[HSE] MgGa2SnAs4 (I-42m), (101) surface, ending in Sn over As, from the bulk band edges: electron affinity (EA) = 4.1 eV
[HSE] monoclinic Ga2O3, In_Ga–Cl_O complex (remark: shallow levels aren't counted): lowest-energy charge state throughout the bandgap = 1 e
[r²SCAN] Sr2Cu2HfS5 (C2/m): V/N = 21 A^3/atom
[r²SCAN] CuIr2O6 (P42/mnm), V_O^× center, Wyckoff position 4f at (0.31, 0.31, 0), in the O-rich limit: unrelaxed defect formation energy = 3.14 eV, change in total magnetization = 0.0 μB
[r2SCAN with HSE06 band edges] AgCuCdSiS4 (I-4), F_S center: number of unpaired electrons in the +1 charge state = 0.00, number of unpaired electrons in the 0 charge state = 1, number of unpaired electrons in the -1 charge state = 0.00
[HSE] Ba2SrBN3(101) surface (P4/mmm), terminated by half a plane of Sr over Ba, from the bulk band edges (remark: The ionisation energy lies outside the usual range, so it may be wrong): E_vac − E_VBM = 1.5 eV
[r2SCAN with HSE06 band edges] ordered Ba0.5Ca0.5O (Pnma), Ca_Ba center, in the growth regime where the defect forms most readily: defect formation energy with E_F halfway between the VBM and CBM = 0.86 eV
[HSE] Ba3NF3(100) surface (P21/m), terminated by F over Ba, from the bulk band edges: electron affinity (EA) = 0.5 eV
[r²SCAN] α-ZnP2O6(110) surface (C2/c), terminated by O over P, from the bulk band edges: electron affinity (EA) = 4.8 eV
[r²SCAN] Zr2Co2In (P4/mbm), (110) surface, ending in half a plane of In over Zr: tensile surface stress τ averaged over in-plane directions = 1.4 N/m
[r²SCAN] LaPd6Bi(100) surface (P4/mmm), terminated by LaPd2Bi over 4 Pd: vacuum work function = 3.5 eV
[HSE] ordered CuAlSe1.5S0.5 (C2), F_Se center, site at 0 0.73 0, multiplicity 2, Wyckoff letter a: (+1/-1) level relative to the valence band maximum = 1.82 eV, (+1/-1) level's depth below the conduction band minimum = 0.64 eV
[r²SCAN] SrGaGe(0001) surface (P63/mmc), terminated by Sr over Ge: vacuum work function = 3.0 eV
[r2SCAN with HSE06 band edges] In6MoO12 (R-3), interstitial In (remark: further charges may be stable): (+3/+2) level relative to the valence band maximum = 2.68 eV, (+3/+2) level's depth below the conduction band minimum = 0.98 eV
[r²SCAN] Yb2Zn3Ge3(100) surface (C2/m), terminated by YbZn over Zn: vacuum work function = 4.0 eV
[r²SCAN] Mg2C (Fm-3m), (110) surface, ending in half a plane of Mg2C over Mg2C, from the bulk band edges: electron affinity (EA) = 2.8 eV
[r²SCAN] ScAl3(10-11) surface (P63/mmc), terminated by 2 Al over ScAl3: vacuum work function = 4.3 eV
[r2SCAN with HSE06 band edges] Na3AsS3 (P213), S_i center, in the growth regime where the defect forms most readily (remark: further charges may be stable): formation energy (charge +2, Fermi level at VBM) = 0.02 eV, formation energy (charge +1, Fermi level at VBM) = 0.38 eV, formation energy (charge 0, Fermi level at VBM) = 0.90 eV, formation energy (charge -2, Fermi level at VBM) = 6.23 eV
[r2SCAN with HSE06 band edges] melilite-type Ba2MgGe2O7, Al_Mg center: number of unpaired electrons in the +1 charge state = 0.00, number of unpaired electrons in the 0 charge state = 1, number of unpaired electrons in the -1 charge state = 0.00
[r²SCAN] Y2IrAgC(110) surface (P4/mmm), terminated by IrAgC over 2 Y: vacuum work function = 4.8 eV
[r²SCAN] AlB2-type TiB2 (P6/mmm), dilute Mg_Ti center (remark: with a chemical potential of -3.35 eV for the replaced atom): solution energy E_sol (elemental solute reference) = -0.17 eV
[HSE] C28H22CuN8O6 (P-1), (010) surface, ending in H over O (out of CHO), H, half a plane of H, H, 2 N, C, CH (out of CHO) and O, from the bulk band edges: electron affinity (EA) = 2.8 eV
[HSE] AgAlTeSe (I212121), F_Te center: (+1/-1) level relative to the valence band maximum = 1.37 eV, (+1/-1) level's depth below the conduction band minimum = 0.69 eV
[r²SCAN] GaAs, Cl migration by the interstitial mechanism, zinc-blende, charge +1 (remark: not checked against measurements): migration energy barrier for 3D percolation = 1.20 eV